Calculated properties

clean TiN(100), reaction C2H5S* + H2 → C2H6S + H* at a full inhibitor layer of diethyl sulfide (bound by Et2S → C2H5S* + C2H5*; 2.2 per nm²), 1.78 nm² of surface per supercell by optB88-vdW//r²SCAN+rVV10 (remark: r2SCAN+rVV10 missed its lab check on layers' densities and losses) => activation energy from the adsorbed state 0.60 eV, saddle-point energy relative to the isolated reactants 0.51 eV, reaction energy with the products still adsorbed, referenced to the separated reactants 0.48 eV, overall reaction energy, separated reactants to separated products 1.73 eV, reaction energy for desorption of the gaseous product 1.26 eV
hydroxylated wurtzite ZnO(0001), with 5.6 bridging OH per nm², bis(ethylcyclopentadienyl)ruthenium adsorbed on a full inhibitor layer of aniline (bound by aniline + OH* → C6H6N* + H2O; 4.9 per nm²), less one molecule per cell,, 1.44 nm² cell by rev-vdW-DF2//r²SCAN+rVV10 (remark: not checked against measurements; the polar slab has an unscreened field) => energy of molecular adsorption, with negative values meaning bound -0.59 eV
hydroxylated m-ZrO2(-111), bridging OH coverage 4.5 nm⁻², (1,3-cyclohexadiene)(p-cymene)ruthenium adsorbed, 1.33 nm² of surface per supercell by transition-state theory on HSE06-D3(BJ)//r²SCAN+rVV10 (remark: not checked against measurements) => Arrhenius activation energy for molecular desorption (250 °C) 1.36 eV, common logarithm of k_des in s⁻¹ for the molecularly adsorbed species leaving intact at 150 °C 2.6, common logarithm of k_des in s⁻¹ for the molecularly adsorbed species leaving intact at 250 °C 5.7, common logarithm of k_des in s⁻¹ for the molecularly adsorbed species leaving intact at 350 °C 7.8, common logarithm of k_des in s⁻¹ for the molecularly adsorbed species leaving intact at 450 °C 9.2
a-Al2O3 with a surface OH coverage of 7.2 per nm², reaction GeCl4 → GeCl3* + Cl* (with one of the surface's OH pulled off it and onto the Ge, so that the unit has no bond to the surface), 1.11 nm² of surface per supercell by HSE06-D3(BJ)//r²SCAN+rVV10 (remark: r2SCAN+rVV10 missed its lab check on barriers; a lower path may exist; includes a surface proton's move; one patch of a glass that a learned potential made; the saddle may be that of another motion; the slab has a lower form) => activation energy from the adsorbed state 0.91 eV
(-111) facet of monoclinic HfO2 bearing 2.3 terminal and 2.3 bridging hydroxyl (OH) groups per square nanometer, reaction C4H9S* + H* → BuSH at a full inhibitor layer of butanethiol (bound by BuSH + OH* → C4H9S* + H2O; 3.8 per nm²), 1.31 nm² of surface per supercell by transition-state theory on rev-vdW-DF2//r²SCAN+rVV10 (remark: r2SCAN+rVV10 missed its lab check on layers' densities and losses; the loss may only thin the layer; the saddle may be that of another motion) => base-10 logarithm of the per-site net rate in s⁻¹ at 150 °C, assuming no competing reactions -0.2, base-10 logarithm of the per-site net rate in s⁻¹ at 250 °C, assuming no competing reactions 3.4, base-10 logarithm of the per-site net rate in s⁻¹ at 350 °C, assuming no competing reactions 5.8, base-10 logarithm of the per-site net rate in s⁻¹ at 450 °C, assuming no competing reactions 7.4
bare W(110), reaction C4H10N* + H2 → BuNH2 + H* at a full inhibitor layer of butylamine (bound by BuNH2 → C4H10N* + ½ H2; 6.1 per nm²), 1.48 nm² cell, gas at 10 Pa by transition-state theory on optB88-vdW//r²SCAN+rVV10 (remark: r2SCAN+rVV10 missed its lab check on layers' densities and losses; a higher saddle may lie on the way) => log10 of the reverse rate constant in s⁻¹ at 250 °C 11.6, log10 of the reactive sticking coefficient at 250 °C -8.5
clean Ru(0001) surface, reaction Hf(NMe2)4 → Hf(NMe2)3* + NMe2* (Hf(NMe2)4 = tetrakis(dimethylamido)hafnium) at a full inhibitor layer of 1,2-ethanedithiol (bound by ethanedithiol → C2H5S2* + ½ H2; 3.2 per nm²), less one molecule per cell,, 1.57 nm² of surface per supercell by optB88-vdW//r²SCAN+rVV10 (remark: not checked against measurements; an unconfirmed saddle; the inhibitors move aside, over an unknown barrier) => saddle-point energy relative to the isolated reactants -0.06 eV, activation energy from the adsorbed state 1.22 eV, increase in TS energy caused by the inhibitor, relative to the uninhibited surface, each at its best site 2.50 eV
4H-SiC(0001), with one OH on each top Si atom, reaction O-H* + Hf(MeCp)2Me(OMe) → O-Hf(MeCp)2(OMe)* + CH4 (Hf(MeCp)2Me(OMe) = methoxo(methyl)bis(methylcyclopentadienyl)hafnium), 0.98 nm² cell, gas at 10 Pa by transition-state theory on optB88-vdW//r²SCAN+rVV10 (remark: not checked against measurements; on the hexagonally stacked one of this polytype's two terraces) => Arrhenius activation energy for desorption of the gaseous product at 250 °C 0.15 eV, log10(k_des/s⁻¹) of the gaseous product at 250 °C 12.0
clean Cu(110) surface, reaction [C4H9S]* + MoO2Cl2 → Cl* + [C4H9S]MoO2Cl at a full inhibitor layer of butanethiol (bound by BuSH → C4H9S* + ½ H2; 5.6 per nm²), supercell area 1.08 nm², p_gas = 10 Pa by transition-state theory on r²SCAN+rVV10 (remark: not checked against measurements; a lower path may exist; from a constrained structure, not a true saddle; the top may be a constrained point on the way into the layer; with estimated vibrations) => base-10 logarithm of the per-site net rate in s⁻¹ at 250 °C, assuming no competing reactions -16.1, base-10 logarithm of the per-site net rate in s⁻¹ at 400 °C, assuming no competing reactions -12.5, base-10 logarithm of the per-site net rate in s⁻¹ at 550 °C, assuming no competing reactions -10.1
amorphous TiO2 (4.1 OH/nm²) after the reaction O-H* + Ru(PhEt)(Et-chd) → O-Ru(PhEt)(Et-chd·H)*, reaction Ru(PhEt)(Et-chd·H)* + H2 → Ru(Et-chd·H)(H2)* + PhEt (with the co-reactant's H-H bond parted), 1.46 nm² of surface per supercell by r²SCAN+rVV10 (remark: not checked against measurements; a lower path may exist; an approximate top, which may be no true saddle; one patch of a glass that a learned potential made; the precursor's own reaction is doubtful) => activation energy from the adsorbed state 1.28 eV, saddle-point energy relative to the isolated reactants 1.19 eV
wurtzite-type CoO(0001) surface with a bridging OH coverage of 5.7 nm⁻² (model of the native oxide of Co), reaction C2H5O* → C2H4O + H* at a full inhibitor layer of ethanol (bound by EtOH + OH* → C2H5O* + H2O; 5.7 per nm²), 1.40 nm² of surface per supercell by optB88-vdW//r²SCAN+rVV10 (remark: r2SCAN+rVV10 missed its lab check on layers' densities and losses; an unconfirmed saddle; the saddle may be that of another motion; this method nearly closes the oxide's gap) => kinetic barrier 1.09 eV
clean Mo(110) surface, reaction MoO2Cl2 → MoO2Cl2* (between the inhibitors) at a full inhibitor layer of butanethiol (bound by BuSH → C4H9S* + ½ H2; 5.9 per nm²), less one molecule per cell,, 1.54 nm² of surface per supercell by rev-vdW-DF2//r²SCAN+rVV10 (remark: not checked against measurements; the adsorbed precursor is ionized, so this holds only at about one per cell; the top may be a constrained point on the way into the layer) => activation energy from the adsorbed state 0.32 eV
a-Si3N4 with 4.3 NH2/nm² and 4.3 NH/nm², reaction NH2* + HexSH → C6H13S* + NH3 (HexSH = hexanethiol), supercell area 1.16 nm², p_gas = 10 Pa by transition-state theory on rev-vdW-DF2//r²SCAN+rVV10 (remark: not checked against measurements; its edge-sharing tetrahedra may be unusually reactive; one patch of a glass that a learned potential made; the slab has a lower form) => Arrhenius activation energy for desorption of the gaseous product at 250 °C 0.41 eV, log10(k_des/s⁻¹) of the gaseous product at 250 °C 11.0
dried a-SiO2 with strained, exposed Si sites and 1.4 free OH/nm², reaction [C2H6N]* + Ru(EtCp)2 → EtCp* + [C2H6N]Ru(EtCp) (Ru(EtCp)2 = bis(ethylcyclopentadienyl)ruthenium) at a full inhibitor layer of (dimethylamino)trimethylsilane (bound by SiMe3(NMe2) → SiC3H9* + C2H6N*; 0.7 per nm²), 1.45 nm² of surface per supercell by r²SCAN+rVV10 (remark: not checked against measurements; a higher saddle may lie on the way; from a constrained structure, not a true saddle; one patch of a glass that a learned potential made; the slab has a lower form) => saddle-point energy relative to the isolated reactants 3.32 eV, activation energy from the adsorbed state 4.37 eV
clean Pt(111) surface, reaction MoO2Cl2 → MoO2Cl* + Cl* at a full inhibitor layer of butylphosphonic acid (bound by BuPO3H2 → PC4H10O3* + ½ H2; 4.8 per nm²), supercell area 1.67 nm², p_gas = 10 Pa by transition-state theory on r²SCAN+rVV10 (remark: not checked against measurements; from a constrained structure, not a true saddle; the top may be a constrained point on the way into the layer; with estimated vibrations) => log10 of the frequency factor for reaction of the adsorbed molecule in s⁻¹ at 400 °C 13.6, common logarithm of the forward reaction rate coefficient (per second, from the adsorbed state) at 400 °C 3.8
GaN(0001) fully covered by OH and H2O in a 3:1 ratio, one per top Ga site, reaction O-H* + HfCl4 → O-HfCl3* + HCl, 1.05 nm² of surface per supercell by HSE06-D3(BJ)//r²SCAN+rVV10 (remark: not checked against measurements; other bonds change too; the polar slab has an unscreened field; the slab has a lower form) => reaction energy with the products still adsorbed, referenced to the separated reactants -2.23 eV, overall reaction energy, separated reactants to separated products -1.88 eV, reaction energy for desorption of the gaseous product 0.35 eV
amorphous WO3 with 4.1 OH per nm² (a model of tungsten's native oxide), reaction Mo(PhEt)2 → Mo(PhEt)* + PhEt (Mo(PhEt)2 = bis(ethylbenzene)molybdenum), 1.46 nm² cell by rev-vdW-DF2//r²SCAN+rVV10 (remark: not checked against measurements; one patch of a glass that a learned potential made) => overall reaction energy, separated reactants to separated products -0.26 eV
Si(100)-(2×1):Cl with one Cl per dimer atom, reaction Cl* + Hf(MeCp)2Me(OMe) → Me* + Hf(MeCp)2Cl(OMe) (Hf(MeCp)2Me(OMe) = methoxo(methyl)bis(methylcyclopentadienyl)hafnium), 1.18 nm² of surface per supercell by rev-vdW-DF2//r²SCAN+rVV10 (remark: not checked against measurements) => reaction energy with the products still adsorbed, referenced to the separated reactants -1.72 eV, overall reaction energy, separated reactants to separated products -1.25 eV, reaction energy for desorption of the gaseous product 0.47 eV
hexagonal La2O3(0001) surface with a hydroxyl density of 10.0 OH/nm², reaction Ru(tmm)(CO)3 → Ru(tmm)(CO)2* + CO (Ru(tmm)(CO)3 = tricarbonyl(trimethylenemethane)ruthenium) at a full inhibitor layer of butanethiol (bound by BuSH + OH* → C4H9S* + H2O; 5.8 per nm²), less one molecule per cell,, supercell area 1.20 nm², p_gas = 10 Pa by transition-state theory on rev-vdW-DF2//r²SCAN+rVV10 (remark: not checked against measurements; from a constrained structure, not a true saddle; the slab has a lower form; the surface has many forms, and lower ones may exist; with estimated vibrations) => common logarithm of the forward reaction rate coefficient (per second, from the adsorbed state) at 250 °C -26.5
amorphous Ta2O5 with 4.7 OH per nm², reaction [C5H7O2]* + MoCl5 → Cl* + [C5H7O2]MoCl4* at a full inhibitor layer of acetylacetone (enol) (bound by Hacac + OH* → C5H7O2* + H2O; 3.1 per nm²), less one molecule per cell,, 1.27 nm² cell, gas at 10 Pa by transition-state theory on optB88-vdW//r²SCAN+rVV10 (remark: not checked against measurements; in the adsorbed product the ligand only bridges to the surface; one patch of a glass that a learned potential made; the product can fall back, so it assumes a further step that takes 1 s; the slab has a lower form; with estimated vibrations) => base-10 logarithm of the per-site net rate in s⁻¹ at 550 °C, assuming no competing reactions -7.7
bare WC(0001), ending in W, reaction Mo(CO)6 → Mo(CO)5* + CO*, 0.88 nm² cell, gas at 10 Pa by transition-state theory on optB88-vdW//r²SCAN+rVV10 (remark: r2SCAN+rVV10 missed its lab check on sticking probabilities; a lower path may exist; with estimated vibrations) => common logarithm of the forward reaction rate coefficient (per second, from the adsorbed state) at 250 °C -25.8
disordered RuO2/Ru(0001) with 3.8 OH nm⁻², a stand-in for ruthenium's native oxide, bis(ethylcyclopentadienyl)ruthenium adsorbed on a full inhibitor layer of acetic acid (bound by AcOH + OH* → C2H3O2* + H2O; 3.8 per nm²), less one molecule per cell,, 1.57 nm² of surface per supercell by r²SCAN+rVV10 (remark: a better pose may have been missed; one patch of a glass that a learned potential made; the reference layer relaxed to a lower form) => minimum interatomic distance between H of the adsorbed molecule and O of the substrate surface 2.40 angstrom, h(Ru) of the precursor above the uppermost heavy atom of the unperturbed layer 0.0 angstrom, q_Bader of the adsorbed molecule 0.14 e
clean Ru(0001) compared with amorphous SiO2 with an OH density of 4.1 nm⁻², initial uptake of hydridodimethylaluminium with no inhibitor, precursor gas at 10 Pa by transition-state theory on rev-vdW-DF2//r²SCAN+rVV10 (no better than guessing on published processes) (remark: this method missed its lab check on sticking probabilities; first steps on ideal surfaces, not a film's selectivity; one patch of a glass that a learned potential made; the slab has a lower form; this approach missed its lab check on selectivity; uptake on Ru(0001) may be too high) => log10(R_Ru(0001)/R_SiO2) for uptake at 150 °C 0.0, log10(R_Ru(0001)/R_SiO2) for uptake at 250 °C 0.0, log10(R_Ru(0001)/R_SiO2) for uptake at 350 °C 0.0